Simulation summary

Task: estimate the DFT (PBEsol) result for a kink in a densely packed, square-faceted step of type A on the (111) facet of Rh (space group Fm3̄m, no. 225) (unreconstructed, from the vicinal (15 13 23) surface with kinks 12.0 Å apart and terraces 8.7 Å wide, for the Rh atom with 11 neighbours within 3.20 Å).
Answer: outward displacement from the bulk position normal to the vicinal surface 0.04 Å, mean bond-length relaxation (d − d_bulk)/d_bulk -0.3 % and mean energy of the filled d states (EF set to zero) -2.93 eV

Q: What does DFT (PBEsol) give for the (101̄1) facet of Co (space group P6₃/mmc, no. 194) (16.9 Å slab, relaxed in the 1×1 cell, cut between atomic planes 1.56 Å apart, for the Co atom 2.12 Å below the outermost atom)?
A: The vertical shift from the bulk lattice site (positive towards the vacuum) is 0.02 Å, the lateral displacement relative to the bulk-terminated position is 0.01 Å, the partial charge from Bader analysis is 0.02 e, the shortest Co-Co interatomic distance is 2.38 Å and the atomic moment μat is 1.67 Bohr magnetons.

Q: What does DFT (PBEsol) give for the square-microfaceted, densely packed step (type A) on the (111) surface, terminated by Ti atoms, of TiN (space group Fm3̄m, no. 225) (unreconstructed, one layer high, from the vicinal (113) surface with terraces 4.3 Å wide, lowest-energy edge termination in PBEsol at midway chemical potentials, whose least coordinated atom is N with 3 neighbours, with 1.3 more N atoms per period than the crystal and its terraces would have, for the N atom with 3 neighbours within 2.53 Å)?
A: The outward displacement from the bulk position normal to the vicinal surface is -0.19 Å and the mean bond-length relaxation (d − d_bulk)/d_bulk is -8.8 %.